RPBE//rev-vdW-DF2 predicts that RuCl4* + AlH3* → AlH3Cl* + RuCl3* on Ru(0001) (remark: this method puts whole depositions too far uphill) has a ΔEr (each adsorbed species calculated separately) of -0.77 eV.